Q: What does DFT (LDA) give for CH3Br (P21/c) (remark: doubtful: it includes the strain energy of another functional's geometry)?
A: The formation energy is -0.27 eV/atom.

Q: What does PET-OMat-S (machine-learned potential) give for MnGe3S2Te2 (R-3m)?
A: The formation energy is -0.16 eV/atom.

Task: estimate the BEEF-vdW result for C21H12OSe2 (P2/c).
Answer: formation energy -0.02 eV/atom

Q: What does rev-vdW-DF2 give for SnPtS2Te2 (P2/m) (remark: doubtful: it relaxed to a cell whose proportions differ from the given one's by over 8%)?
A: The formation energy is -0.37 eV/atom.